## gaseous SnF
PBE0-D3(BJ) results
remark: spin-orbit coupling is treated only roughly
R(Sn-F), central atom-ligand: 1.949 Å
q_IAO of the central Sn: 0.61 e
central-atom Sn charge from Bader charge analysis: 0.75 e

## gaseous SnF4(NCMe), NCMe: acetonitrile
PBE0-D3(BJ) results
R(Sn-F), central atom-ligand: 1.897 Å
R(Sn-N), central atom-ligand: 2.299 Å
q_IAO of the central Sn: 2.16 e
central-atom Sn charge from Bader charge analysis: 2.75 e